{"formula": "SrZnF4", "sg": "I41/a", "xc": "DFT (PBEsol)", "enthalpy of formation [eV atom⁻¹]": -3.12}